SevenNet-0 (machine-learned potential) gives SrHOBr (P6₃mc) a bulk modulus B of 32 GPa.